Simulation summary

| compound | symmetry | method | density of states within about 0.2 eV of the Fermi level [states/eV per atom] | shear modulus (Hill average) [GPa] | Young's modulus (Hill average) [GPa] | elastic constant C11 [GPa] | elastic constant C12 [GPa] | elastic constant C13 [GPa] |
|---|---|---|---|---|---|---|---|---|
| Y4InS3 | I4/mmm | DFT-HSE06 | 0.227 | 49.17 | 122.1 | 186.9 | 24.22 | 22.72 |